First-principles data

Calculations on the reaction Ir(C2H4)2(acac)* → Ir(C2H4)(acac)* + C2H4* on Ir(111) precovered with 7.4 O per nm² (1.61 nm² cell, acac: acetylacetonate) with rev-vdW-DF2 yield a Ir-C distance in the transition state (breaking bond) of 3.17 Å, a magnitude of the transition state's imaginary frequency (rigid slab) of 55 cm-1, a net Bader charge on the adsorbate in the transition state of 0.19 e and a zero-point correction to the forward barrier of -0.10 eV.